First-principles data

- a parallel bilayer of GaSe in AbbA AbbA stacking, under a vertical pressure of 2 GPa, sites lettered from the bottom, anions in capitals: optB86b-vdW (remark: not checked against measurements; sensitive to the choice of valence shells) energy (enthalpy) relative to AbbA BccB stacking 168.08 meV per unit cell, interlayer spacing between the facing atomic planes 3.547 Å